formula	space group	case	method	result
rhombohedral LiIr2AgO6	#146	-	GGA-PBEsol	average DOS within approximately ±0.4 eV of the Fermi level 0.647 states/eV per atom
Ni3Au2CuSn2	Pm	-	TM	average DOS within approximately ±0.4 eV of the Fermi level 0.552 states/eV per atom
orthorhombic Sc4PtAu3	#47	neutral antisite gold on the scandium sublattice (next to 6 Au, 2 Pt and 6 Sc), periodic cell with 32 atoms	r2SCAN+SOC	average DOS within approximately ±0.4 eV of the Fermi level 0.573 states/eV per atom
Y3ZnGa2	P-3m1	-	GGA-PBEsol	average DOS within approximately ±0.4 eV of the Fermi level 0.571 states/eV per atom; G_VRH 40.75 GPa; Young's modulus E in the Hill approximation 102.9 GPa; elastic stiffness c11 140.2 GPa; elastic stiffness c12 45.31 GPa; elastic stiffness c13 32.05 GPa